Calculated properties

Ge3BrI5 [P3m1] was studied in rVV10, where its calculated widest gap in the density of states around EF equals 1.639 eV and its calculated energy of the lowest unoccupied state relative to the highest occupied state equals 1.639 eV.
A Se_Sb[0] center (next to 3 S and 3 Se) in a sheet of Sb2SSeTe (35-atom simulation cell, with respect to the elemental phases) was studied in PBEsol, where its E_form equals 1.38 eV.
A Sb_Te center in In4TeSe2S [P3m1] (sublattice concentration 1/4) was studied in PBE+D3(BJ) (remark: doubtful: the moment doesn't fit the electron count, so bands are partly filled on this k-mesh), where its net μ_spin per cell equals 0.557 μB and its highest spin magnetic moment among all atomic sites equals 0.117 μB.
A V_S[0] center (4-fold site) in Li6SiWS8 [P-42m] (periodic cell with 32 atoms) was studied in PBE, where its mean outward displacement of first-shell atoms from the defect site equals 0.513 Å and its largest displacement of a host atom equals 0.596 Å.